Computed values

| formula | symmetry | functional | remark | result | experiment |
|---|---|---|---|---|---|
| Li2Ba6Cd2S9 | #164 | HSE06 | - | computed smallest direct gap 2.51 eV | - |
| RbNaO | #129 | HSE06 | - | computed smallest direct gap 3.72 eV; calculated density 3.83 g/cc; decomposition energy (negative if stable) 4 meV/atom | - |
| Na3LaO2(O2) | #194 | HSE06 | - | computed smallest direct gap 4.38 eV | - |
| Ra2CePaO6 | C2/m | HSE06 | - | computed smallest direct gap 2.99 eV | - |
| CsSrAs | P4/nmm | r2SCAN+rVV10 | - | computed smallest direct gap 1.61 eV | - |
| NH4IO3 | #160 | HSE06 | - | computed smallest direct gap 4.31 eV | - |
| TlPbF3 | #161 | PBE0 | - | computed smallest direct gap 5.72 eV; calculated density 7.44 g/cc; decomposition energy (negative if stable) 17 meV/atom | - |
| NiHfTa2O8 | #3 | PBE | - | computed smallest direct gap 1.60 eV | - |
| CsRbI2 | #166 | HSE06 | - | computed smallest direct gap 4.84 eV | - |
| SnBr2 | #141 | HSE06 | - | computed smallest direct gap 1.72 eV | SnBr2 (Pnma): band gap = 3.4 eV |
| Pr2NCl3 | Ibam | PBE | 4f levels left out | computed smallest direct gap 3.41 eV | - |
| Cs3LiPb5 | I4mm | HSE06 | - | computed smallest direct gap 1.22 eV | - |